DFT results

At the HSE06 level, aluminum-site sodium (Na_Al) in ordered Ga0.875Al0.125As (F-43m, No. 216) (an ordered alloy) shows a distance from the Na atom to its nearest neighbour, As (charge 0) of 2.66 Å, a displacement of the Na atom from the lattice site (charge 0) of 0.43 Å, a distance from the Na atom to its nearest neighbour, As (charge -1) of 2.62 Å, a displacement of the Na atom from the lattice site (charge -1) of 0.45 Å, a distance from the Na atom to its nearest neighbour, As (charge -2) of 2.58 Å and a displacement of the Na atom from the lattice site (charge -2) of 0.05 Å.